Calculated properties

Within WC, rhombohedral Na₄ZnAs₂ (R3̄m, #166) is found to have a hole eff. mass (directional harmonic avg.) of 0.667 m_e.
Within r2SCAN meta-GGA, cubic Ba₂LaFeO₆ (Fm3̄m, #225) (remark: not the ground state; doubtful) is found to have a hole eff. mass (directional harmonic avg.) of 1.762 m_e.